formula & case & method & remark & result \\
\hline
amorphous ZrO2 on amorphous Al2O3 & Zr atom (bonded to 1 H at 1.97 Å and 6 O at 2.04 to 2.25 Å; bonded to the added H; 2.9 Å into the amorphous ZrO2 from the interface) at interstitial H (charge -1; 2.0 Å into the amorphous ZrO2 from the interface) in a stack & HSE06 ΔSCF & atoms' shifts narrowly missed their lab check; one small model of the interface & core-level Zr 3d binding-energy shift (relative to the same atom without the defect) -0.29 eV \\
Hf0.5Zr0.5O2/SiO2 on Si(001) & Zr atom (bonded to 6 O at 1.96 to 2.17 Å; 2.6 Å from the defect's centre; 0.2 Å into the amorphous SiO2 from the SiO2/Hf0.5Zr0.5O2 interface nearest the channel's lower face) at an O vacancy (charge 0; 0.8 Å into the amorphous SiO2 from the SiO2/Hf0.5Zr0.5O2 interface nearest the channel's lower face) in a stack & r2SCAN ΔSCF on HSE06 geometries & atoms' shifts narrowly missed their lab check; one small model of the interface; atoms move off their sites; a final state kept from drawing electrons into an empty level; includes this model's interface dipole & core-level Zr 3d binding-energy shift (relative to the mean line inside the amorphous Hf0.5Zr0.5O2 without the defect) 0.06 eV \\
baddeleyite (ZrO$_2$) & missing O atom paired with a Ca atom occupying a Zr lattice site, charge 0, on the O site with 3 Zr at 2.05 to 2.16 Å, atom: Zr with 6 O at 2.03 to 2.16 Å, 2.3 Å from the defect & PBEsol ΔSCF on r2SCAN geometries & such values missed their lab check, which had only other elements & core-level Zr 3d binding-energy shift (relative to the perfect crystal) 0.19 eV \\
corundum (Al$_2$O$_3$) & Zr atom occupying an Al lattice site paired with a Si atom occupying an Al lattice site, charge -2, atom: Zr with 6 O at 1.99 to 2.25 Å, part of the defect & PBEsol ΔSCF on r2SCAN geometries & such values missed their lab check, which had only other elements; less sure, as charge may have moved towards the hole & core-level Zr 3d binding-energy shift (relative to Zr on Al's site at charge +1) -3.17 eV \\